DFT results

| formula | system | functional | remark | result |
|---|---|---|---|---|
| SiI2N(CH3)2* on the Si-terminated hexagonal MoSi2(10-11) surface | - | RPBE//rev-vdW-DF2 | the same calculation in rev-vdW-DF2 missed its lab check | formation energy referenced to gas-phase CH4, NH3, SiH4, HI and H2 0.77 eV |
| hydrogen-free a-SiOC containing 9 at.% carbon (Si42C10O64 cell) | reaction Si-O + H2O → Si-OH + H-O of one molecule with one Si-O bond, one bond selected for low TS and product energies, r = 1.68 Å, CN(attacked Si) = 3 O + 1 C, CN(leaving O) = 2 Si, angle at the leaving atom 125° | r2SCAN+rVV10 | the glass is a bond-switching model | ZPE correction to the energy of the unreacted molecule next to the bond (relative to the free gas and bare glass) 0.06 eV; zero-point energy (ZPE) contribution to the transition state energy, referenced to the isolated molecule and the empty glass 0.02 eV; zero-point energy correction to the reaction energy (relative to the free gas and the empty glass) 0.12 eV |
| one Br atom on free-standing monolayer h-BN with a divacancy | - | transition-state theory on rev-vdW-DF2 on r2SCAN+rVV10 geometries | not checked against measurements; bonds of the sheet break open; only between two bound sites, not for getting free; leaving the opening costs more; rough, by a factor of ten or more; no tunnelling | decadic logarithm of the rate coefficient in s⁻¹ for surmounting the through-sheet barrier from the landing site at 25 °C 0.0; decadic logarithm of the rate coefficient in s⁻¹ for surmounting the through-sheet barrier from the landing site at 400 °C 6.8 |
| diamond (C) | substitutional Cl, defect charge +2, spin moment 1 μ_B, phonon-electron scattering not included | HSE06 (partly with r2SCAN force constants) + T-matrix and Boltzmann transport | the same calculation in r2SCAN missed its lab check on dopants that give free carriers; leaves out scattering by the defect's spin or reorientation; from a small supercell, whose images affect the defect strongly; the force constants are rough | defect concentration giving Δκ_L/κ_L,0 = −10% at 300 K 1.1e+18 cm^-3; defect concentration giving Δκ_L/κ_L,0 = −50% at 300 K 1.7e+19 cm^-3 |
| H-terminated Ge(110) (one H per surface Ge atom) | etch step (*Ge)(*GeH)2GeH + HBr(g) → (*Ge)(*GeH)2GeBr + H2(g) (HBr replacing H), supercell cross-section 1.36 nm² | transition-state theory on HSE06-D3(BJ)//r2SCAN+rVV10 with a ωB97M-V cluster correction | r2SCAN+rVV10 missed its lab check on barriers | log10 reaction rate (s⁻¹ per free site, from gas, 1 Torr, 25 °C) -16.7; log10 reaction rate (s⁻¹ per free site, from gas, 1 Torr, 250 °C) -8.1; log10 reaction rate (s⁻¹ per free site, from gas, 1 Torr, 600 °C) -3.3; log10(k/s⁻¹) for barrier crossing from the adsorbed state at 25 °C -9.5 |
| non-crystalline In-Zn oxide of metal composition In:Zn = 1:1 | O atom (bonded to 3 In and 1 Zn at 2.04 to 2.34 Å), sample 1, generated by quenching, no defect introduced | r2SCAN with semicore states | such values missed their lab check; a learned potential made the glass | C_Q(¹⁷O) 3.94 MHz |
| InGaZnO4 (amorphous, low density, 5.24 g/cm³) | O atom (bonded to 1 Ga and 3 Zn; 3.45 Å from the defect) at an O vacancy (charge +2; the missing O was bonded to 1 Ga and 2 Zn; nearest metals Zn at 1.9 Å, Zn at 2.0 Å, Ga at 2.2 Å, Zn at 3.3 Å and Ga at 3.5 Å) | HSE06 on r2SCAN geometries | such values missed their lab check; a learned potential made the glass | C_Q(¹⁷O) 1.81 MHz |
| gas-phase reaction Nb(NtBu)(NMe2)3 → Nb(NtBu)H(NMe2)2 + MeN=CH2 | - | transition-state theory on ωB97M-V//PBE0-D3(BJ) | not checked against measurements; the saddle lies below the separated products | base-10 logarithm of the high-pressure limiting rate constant (in s⁻¹) at 200 °C -6.5; base-10 logarithm of the high-pressure limiting rate constant (in s⁻¹) at 300 °C -3.0; base-10 logarithm of the high-pressure limiting rate constant (in s⁻¹) at 400 °C -0.5 |